First-principles data

ordered Mg0.5Cd0.5S0.75Te0.25 [#160] / HSE06 / calculated largest spacing between adjacent energy levels near the Fermi level 1.401 eV / calculated E_LUMO − E_HOMO 1.401 eV
CdZn6Te7 [#160], neutral V_Te center (site 3 of 7), supercell of 42 atoms / LDA / calculated largest spacing between adjacent energy levels near the Fermi level 0.738 eV / calculated E_LUMO − E_HOMO 0.738 eV
Pb3Sn3Se2Te4 [#8], Sb_Pb center (site 3 of 3), 1 of 9 replaced / rev-vdW-DF2 (remark: doubtful: the result may owe much to the strain of another method's geometry) / calculated largest spacing between adjacent energy levels near the Fermi level 0.213 eV / calculated E_LUMO − E_HOMO 0.000 eV
Pb7SSe4Te2 [#12], neutral V_Se center (site 1 of 2), supercell of 42 atoms / r2SCAN / calculated largest spacing between adjacent energy levels near the Fermi level 0.745 eV / calculated E_LUMO − E_HOMO 0.745 eV
GaAl2P2As [#8] / LDA / calculated largest spacing between adjacent energy levels near the Fermi level 1.374 eV / calculated E_LUMO − E_HOMO 1.374 eV
CdHg2Se2Te [#8], S_Te center, 1 of 6 replaced / r2SCAN0 / calculated largest spacing between adjacent energy levels near the Fermi level 1.250 eV / calculated E_LUMO − E_HOMO 1.250 eV
Na2MnTeO6 [#146], F_O center (3-fold site), 1 of 24 replaced / PBEsol (remark: doubtful: the moment doesn't fit the electron count, so bands are partly filled on this k-mesh) / calculated largest spacing between adjacent energy levels near the Fermi level 0.947 eV / calculated E_LUMO − E_HOMO 0.000 eV
Ge4RuP4 [#1] / HSE06 / calculated largest spacing between adjacent energy levels near the Fermi level 1.928 eV / calculated E_LUMO − E_HOMO 1.928 eV